Calculated properties

With DD-PBE0 on HSE06 geometries, we obtain for a defect pair of gallium replacing silicon and magnesium replacing silicon in 4H-SiC [P6_3mc] (4H polytype, charge 0, spin 3/2, on the hexagonal site of Si and the quasi-cubic site of Si, about Cs symmetry, nucleus: C with 3 Si at 1.85 to 1.87 Å and 1 Mg at 2.12 Å, 3.52 Å from the atom with the most spin, mean of 2 alike) an isotropic ¹³C hyperfine coupling a of 10.1 MHz, an axial ¹³C hyperfine coupling b (A∥ = a + 2b) of 13.4 MHz and a net spin on the atom (in its Voronoi cell) of 0.428 electrons.
With HSE06 at r²SCAN's lattice, we obtain for a defect pair of a nitrogen self-interstitial and a nitrogen self-interstitial in wurtzite AlN [P6_3mc] (C1-symmetric defect with net charge 0) a bond length N-N (the shortest at the defect) of 1.238 Å.
With RPBE//rev-vdW-DF2, we obtain for SiH2 adsorbed on Si-terminated IrSi(011) (axes b < a < c) precovered with 15.3 Si per nm² (1.57 nm² cell) (remark: the same calculation in rev-vdW-DF2 missed its lab check on clean surfaces; the surface itself rearranges; the layer is metastable) a formation energy (against SiH4(g) and H2(g)) of -0.37 eV.
Calculations on the gas-phase reaction SiH2I2 + (CH3)3CNH2 → SiHI2NHC(CH3)3 + H2 with ωB97X-D3(BJ) yield a Si-H distance (reacting bond in the first reactant) of 1.48 Å, a Si-H Mayer bond order (reacting bond in the first reactant) of 0.94, a Hirshfeld charge on the Si in the first reactant of 0.24 e, a H-N distance (reacting bond in the second reactant) of 1.02 Å and a H-N Mayer bond order (reacting bond in the second reactant) of 0.99.
With LAK on r²SCAN geometries, we obtain for an O atom (bonded to 3 In; 3.80 Å from the defect) at interstitial H (charge +1; as a hydroxyl; nearest metals Ga at 2.4 Å, In at 2.6 Å, In at 2.7 Å, In at 2.9 Å and Ga at 3.1 Å) in amorphous In-Ga mixed oxide with a molar In-to-Ga ratio of 1:2 (remark: such values missed their lab check; a learned potential made the glass) a quadrupole coupling C_Q of ¹⁷O of 4.88 MHz.
Calculations on the reactant complex of the gas-phase ligand exchange TiH2Br2 + BH3 → TiH3Br + BH2Br (singlet) with ωB97X-D3(BJ) yield a B-Br distance (bond that the reaction forms) of 3.81 Å and a B-Br Mayer bond order (bond that the reaction forms) of 0.00.
With optB88-vdW//rev-vdW-DF2, we obtain for SiH3SiH2 on the Si-terminated (10-12) surface of TaSi2 precovered with 7.9 Br/nm² (supercell area of 1.53 nm²) (remark: the same calculation in rev-vdW-DF2 missed its lab check on clean surfaces; the surface itself rearranges; an adsorbed state may be short-lived; the layer has a lower arrangement that the search missed; may include a further rebuilding of the surface; the clean surface was searched harder than the layer) a change in adsorption energy from the clean surface (positive if weaker) of 1.58 eV.
With PBE0-D3(BJ)//ωB97X-D3(BJ), we obtain for the gas-phase dissociative ionization e⁻ + NbF5(py) → NbF4(py)⁺ + F + 2 e⁻ (py: pyridine) (remark: not checked against measurements) a thermochemical threshold energy at 0 K of 11.98 eV.
With HSE06 (relaxed in HSE06), we obtain for a substitutional chlorine impurity (Cl_O) in amorphous In-Ga-Zn-O of composition In:Ga:Zn = 2:3:1 (site-averaged) (remark: a learned potential made the glass; not checked against measurements; the sites that gave a value needn't be typical) a Fermi level, counted upwards from the conduction band minimum, at which the ion takes two electrons and parts into a neutral O vacancy and a distant ion (charge +1) of 0.19 eV.
Calculations on the O atom (of those within 4 Å) whose 1s level changes most at an O vacancy holding one H (charge -1; with two electrons trapped on metals) in amorphous In-Zn oxide (In:Zn = 1:2) with r2SCAN meta-GGA (remark: such values missed their lab check; a learned potential made the glass; most sites may ionize in a larger cell; some sites include a lasting rearrangement of the glass; most sites are probably less stable than at charge +1) yield a size of the quadrupole coupling C_Q of ¹⁷O (mean over the 6 sites where it's bonded to 1 In and 3 Zn) of 2.50 MHz and a size of the quadrupole coupling C_Q of ¹⁷O (mean over the 3 sites where it's bonded to 4 Zn) of 2.47 MHz.
With r²SCAN+rVV10, we obtain for a dangling bond on oxygen bridging two hafnium atoms, with hydrogen introduced, near the interface of an amorphous HfO2 film on a single layer of WS2 (in the amorphous HfO2, 1.4 Å away from interface 2) (remark: one site in one model; a lower structure may be missing; not checked against measurements) a binding energy (positive if bound) relative to interstitial H 5.6 Å into the amorphous HfO2 (Fermi level at the VBM of monolayer WS2) of 0.80 eV, a binding energy (positive if bound) relative to interstitial H 5.6 Å into the amorphous HfO2 (Fermi level at mid-gap of monolayer WS2) of 0.80 eV and a binding energy (positive if bound) relative to interstitial H 5.6 Å into the amorphous HfO2 (Fermi level at the CBM of monolayer WS2) of 0.80 eV.
With LC-ωPBE-D3(BJ)/SMD//B3LYP-D4 with no outer waters, we obtain for the reaction [Al(H2O)6]³⁺ + C6H15NO3 ⇌ [Al(C6H15NO3)(H2O)5]³⁺ + H2O in aqueous solution (ligand, in any protonation state: triethanolamine) (remark: the same calculation in ωB97M-V/SMD missed its lab check; the method's mean absolute error on like measurements is 10.4 log units) a log10 of the binding constant at 25 °C of 14.6.
Calculations on Os on Ga's site in zinc-blende GaP [F-43m] (charge 0, spin 1/2, about C3v symmetry, nucleus: Os with 4 P at 2.27 to 2.30 Å, part of the defect and with the most spin) with PBEsol on HSE06 geometries (remark: transition-metal guests' couplings missed their lab check; much of the isotropic part may be the PAW potential's error; the PAW potential made test molecules' isotropic parts too large; the orbital term is left out, and may be large; the isotropic part lacks core polarization) yield an isotropic ¹⁸⁹Os hyperfine coupling a of -29.6 MHz.
With r²SCAN+rVV10, we obtain for the band of the Mo-Cl stretch of Cl bonded to Mo (mixed with the Hf-O stretch of O bonded to Hf and Mo; one mode per cell) at the reacting site before the step O-H* + O-MoO2Cl* → (O)2MoO2* + HCl (earlier: MoO2Cl2 binds at O-H and loses Cl as HCl) on hydroxylated monoclinic HfO2(-111), with 2.3 terminal OH and 2.3 bridging OH per nm² (1.3 nm² cell) (remark: not checked against measurements; other bonds also changed, which the equation doesn't show) an infrared intensity (per cell, field normal to the surface) of 7.3 km/mol.
With r2SCAN meta-GGA, we obtain for W at the coincidence-lattice interface between Cu(111) and Si-terminated 3C-SiC(111) (area per solute 0.72 nm², supercell with 13:9 surface cells, rotation angle 13.9°, in-plane strains in SiC of -1.4% and -1.4%) (remark: not checked against measurements; an idealized interface, with no sites tried inside the SiC; the conductor would break within itself first; includes a transfer of charge that parted faces wouldn't have) a free-surface segregation energy from a substitutional site in bulk Cu (negative if bound) (solute on the SiC fracture surface) of 0.15 eV.
Calculations on the band of the antisymmetric deformation of CH3 bonded to Si (6 modes per cell) at the reacting site after the step S-H* + SiMe3(NMe2) → S-SiMe3* + HNMe2 on Ge(100)-(2×1) with 0.5 ML SH and 0.5 ML H (one of each on every dimer, SH all on one side of the row) (1.3 nm² surface cell) with DFT (PBEsol) (remark: the product may have lower forms) yield a harmonic wavenumber (intensity-weighted mean) of 1371 cm-1.
Calculations on the reaction Ru(C6H6)(chd)* → Ru(chd)* + C6H6* on Ru(10-15) precovered with 5.9 O per nm² (1.69 nm² cell, chd: 1,3-cyclohexadiene) with r²SCAN+rVV10//rev-vdW-DF2 (remark: the same calculation in rev-vdW-DF2 missed its lab check on clean surfaces' barriers; the layer rearranges into a higher form than its reference, and a lower one may exist; the search may have missed a lower arrangement of the layer) yield an energy of the transition state relative to the gas-phase reactant of -3.30 eV.
Calculations on Y/V co-substituted anatase TiO2 with 1 Y and 1 V on the Ti sublattice per 16 f.u. (most stable of the configurations tested, unstressed P1 structure, axes as in ideal anatase with a ≤ b, single-domain constant-strain values at 0 K) with r²SCAN+rVV10 with PBEsol's Born charges and ε∞ (remark: this method missed its lab check; the cell is polar, so this may be a frozen ferroelectric's response) yield a lowest principal static permittivity of 25.5, a middle principal static permittivity of 46.1 and a highest principal static permittivity of 59.6.
With DD-PBE0 on HSE06 geometries, we obtain for gold replacing tin in rutile SnO2 (charge -1, spin 1, about D2h symmetry, nucleus: Sn with 6 O at 2.02 to 2.07 Å, 3.72 Å from the atom with the most spin, mean of 4 alike) (remark: the ground state is unsure) a net spin on the atom (in its Voronoi cell) of 0.003 electrons.
Calculations on HfS2 (P-3m1) with Nb replacing 4.17% of the Hf atoms, i.e. 6.2×10²⁰ Nb atoms per cm³ (bulk layered crystal, periodic array of neutral dopants, at the undoped r2SCAN+rVV10 lattice, site symmetry 2/m, no spin-orbit coupling) with LAK on r²SCAN+rVV10 geometries (remark: not checked against measurements; another form is close in energy, and other methods may prefer it) yield a calculated mean energy of the lowest majority-spin impurity band in the gap (above the valence band edge) of 0.75 eV, a calculated bottom of the lowest majority-spin impurity band in the gap (above the valence band edge) of 0.69 eV, a calculated top of the lowest majority-spin impurity band in the gap (above the valence band edge) of 0.78 eV, a filling of the lowest majority-spin impurity band in the gap of 100 %, a share on Nb of the lowest majority-spin impurity band in the gap of 62 % and a share on Nb's neighbors of the lowest majority-spin impurity band in the gap of 17 %.
With rev-vdW-DF2, we obtain for an ordered monolayer of the carboxylic acid C11H5F17O2 (R-COOH → RCOO* + ½ H2, R = 1H,1H,2H,2H-perfluorodecyl) on adsorbate-free Ir(111) surface (areal density 2.24 nm⁻², 1-molecule supercell) (remark: not checked against measurements) a work function of the uncoated surface of 5.79 eV.
Calculations on a defect pair of chlorine replacing oxygen and chlorine replacing oxygen in Cu2O [Pn-3m] (charge 0, atom: Cl with 6 Cu at 2.33 to 2.75 Å and 1 O at 2.84 Å, part of the defect) with r2SCAN meta-GGA yield a Bader charge of Cl (ground state) of -0.63 e.
With r²SCAN on PBEsol geometries, we obtain for amorphous W30Si45C25 (melt-quenched) (remark: some light atoms bonded to each other; a learned potential made the glass) a density of states at the Fermi level of 0.31 states/(eV atom).
Calculations on an ordered monolayer of the carboxylic acid C12H24O3 (R-COOH → RCOO* + ½ H2, R = 11-hydroxyundecyl) on bare Rh(111) (4.02 molecules per nm², 1 per cell) with optB88-vdW on rev-vdW-DF2 geometries (remark: not checked against measurements; noisy by about 0.05 eV) yield a work function of the uncoated surface of 5.46 eV.